Calculated properties

compound & space group & theory & result \\
\hline
LiCuZrS$_{3}$ (lithium copper zirconium sulfide) & Cmc2$_{1}$ & r2SCAN+rVV10 & ΔH$_{f}$ -1.38 eV/atom \\
SbOCl & Ama2 & r2SCAN+D4 & total magnetic moment per atom 0.00 μB per atom \\
Sc$_{3}$AsO$_{6}$ & P-3 & r²SCAN & optical dielectric constant 4.09 \\
Ba$_{2}$Ru$_{2}$Ge (barium ruthenium germanide) & Immm & GGA-PBEsol & mass density 7.62 g/cm³; electronic density of states at the Fermi level N(E$_{F}$) 0.59 per eV per atom \\